Calculated properties

We ran DFT (r2SCAN) on α-BeSO<sub>4</sub> and found that its density is 2.50 g/cm³, its energy above competing phases is -185 meV/atom and its cohesive energy is 5.00 eV/atom. In experiments on BeSO4 (I-4), the density is 2.44 g/cm³ (α, tetragonal).
We ran r2SCAN+rVV10 on rhombohedral Hg<sub>3</sub>SbS<sub>4</sub>Cl [R3m, No. 160] and found that its density is 6.18 g/cm³, its energy above competing phases is 55 meV/atom and its cohesive energy is 2.41 eV/atom.